| Compound | Symmetry | Method | Plasma frequency ωp [eV] | rms electron group velocity at EF [×10⁵ m/s] | Product of resistivity and mean free path [×10⁻¹⁶ Ω m²] | Minimum plasma frequency [eV] | Highest plasma frequency ωp in any direction [eV] | ρλ product along the best axis [×10⁻¹⁶ Ω m²] |
|---|---|---|---|---|---|---|---|---|
| ZrRhAuZn | I-4m2 | r2SCAN | 1.90 | 3.69 | 61.8 | 1.73 | 1.98 | 60.3 |